Calculated properties

cubic zinc monoxide (ZnO) [#216], [110]–[001] shear strain: +1.12%; HSE06; theoretical band gap 2.38 eV; vs experimental value: unstrained ZnO (zinc blende, F-43m): band gap 3.27 eV
orthorhombic lead monosulfide (PbS) [#38], +1.5% (001) biaxial strain; r²SCAN; energy relative to the unstrained cell 1.045 meV/atom; mean in-plane stress, positive in tension 0.387 GPa
orthorhombic HfLa$_2$Pt$_4$Sc$_2$Zr [#21], [100]–[001] shear strain: +6.75%; HSE06; density of states within about 0.2 eV of the Fermi level 0.755 states/eV per atom; energy relative to the unstrained cell 17.55 meV/atom; shear stress 3.467 GPa
cubic AgCo$_2$Nb [#225]; r²SCAN; density of states within about 0.4 eV of the Fermi level 0.623 states/eV per atom
tetragonal Pd$_4$RuSc$_5$ [#123]; AM05; energy of formation -0.81 eV/atom
trigonal PtS$_8$Sn$_2$Zr [#156]; r²SCAN+rVV10; energy of formation -0.88 eV/atom
monoclinic Bi$_3$Hg$_3$SeTe$_5$ [#8]; PBEsol; lowest optical phonon at the zone centre (negative if imaginary) 34.59 cm⁻¹
trigonal CaCd$_3$Se$_2$Te$_2$ [#156]; r²SCAN; energy of formation -0.87 eV/atom
CS2 [P42/mnm]; RPA@r²SCAN; energy of formation 0.21 eV/atom
rhombohedral Nb$_3$Sb$_2$ [#166], under 4 GPa pressure; r²SCAN+D3(BJ)-ATM; volume 20.5 Å³/atom
monoclinic K$_2$O$_6$TiZr [#8], uniaxial [100] strain of -0.8%; G0W0+BSE; binding energy of the lowest direct exciton 1.016 eV; energy of the lowest bright exciton 3.598 eV; refractive index at 589 nm with excitons 2.020
hexagonal TlZr$_5$ [#189]; PET-OMat-S (machine-learned potential); bulk modulus 89 GPa
rhombohedral Ag$_2$GaLa$_4$Mg [#166]; r²SCAN; density of states within about 0.2 eV of the Fermi level 1.136 states/eV per atom
orthorhombic AuMgSn$_2$ [#63]; LDA (remark: doubtful: it includes the strain energy of another functional's geometry); energy of formation -0.21 eV/atom
YCr2Si2 [I4/mmm]; SCAN; theoretical band gap 0.00 eV
orthorhombic Cd$_3$MgSe$_2$Te$_2$ [#65]; SCAN (remark: doubtful: it includes the strain energy of another functional's geometry); energy of formation -0.57 eV/atom
cubic TaZn$_7$ [#225], uniaxial [111] strain of -1.5%; r²SCAN; theoretical band gap 0.00 eV
orthorhombic Ag$_3$GeS$_4$ [#31]; HSE06 (remark: doubtful: it includes the strain energy of another functional's geometry); energy of formation -0.18 eV/atom
monoclinic Cd$_2$K$_2$PbTe$_4$ [#12], uniaxial [100] strain of +2%; SevenNet-l3i5 (machine-learned potential); energy relative to the unstrained cell 1.022 meV/atom; uniaxial stress, positive in tension 0.419 GPa
triclinic STe [#1], under 2 GPa pressure; PBEsol; volume 24.1 Å³/atom
KMnCl3 [Pm-3m], -3% biaxial strain in the (111) plane, other dimensions held; HSE06; largest spin moment on one atom 4.523 μB; mean in-plane stress, positive in tension -2.748 GPa; vs experimental value: unstrained KMnCl3 (orthorhombic, Pnma): ordered moment 3.78 μB (for Mn, 1.4 K)
monoclinic Ge$_7$PbSeTe$_7$ [#8], uniaxial [100] strain of -1.5%; PBEsol (remark: doubtful: the gap is so narrow that the bands may be inverted); mean electron mass 0.23 m_e
trigonal CdLi$_2$STe [#156]; WC; hole mass (harmonic mean over directions) 0.343 m_e
orthorhombic Ag$_2$Mo [#63]; PET-OMat-S (machine-learned potential); volume 17.0 Å³/atom
CrV2CN2 [I4/mmm]; PBEsol (remark: not the ground state); density of states within about 0.2 eV of the Fermi level 0.810 states/eV per atom; spin polarisation near the Fermi level 10.93 %; shear modulus (Hill average) 158.0 GPa; Young's modulus (Hill average) 398.4 GPa; elastic constant C11 496.4 GPa; elastic constant C12 248.4 GPa
orthorhombic Ag$_2$GeHgSe$_4$ [#31], ε$_{biax}$ = +2% in the (001) plane, all other strains zero; r²SCAN; energy relative to the unstrained cell 6.399 meV/atom; mean in-plane stress, positive in tension 1.945 GPa
trigonal S$_3$Se$_5$Sn$_3$Zr [#156]; r²SCAN+rVV10; volume 25.0 Å³/atom
rhombohedral ordered ZnS$_{0.6}$Se$_{0.4}$ [#160]; AM05; theoretical band gap 1.43 eV
tetragonal CaO$_6$Ru$_2$Sr [#123]; HSE06; theoretical band gap 0.00 eV
monoclinic F$_2$O$_6$ScSe$_2$Y [#6], +1.6% (010) biaxial strain; PBEsol (remark: doubtful); mean electron mass 2.40 m_e
double perovskite barium magnesium tungstate [#225]; HSE06; onset of strong absorption (10 per μm) 4.874 eV; reflectance at 589 nm 13.12 %; refractive index at 589 nm 2.136; extinction coefficient at 589 nm 0.000; refractive index at 193 nm 1.762; extinction coefficient at 193 nm 1.376
monoclinic BBrClI [#11], +1% (010) biaxial strain; G0W0+BSE; binding energy of the lowest direct exciton 2.631 eV; energy of the lowest bright exciton 5.150 eV; refractive index at 589 nm with excitons 1.696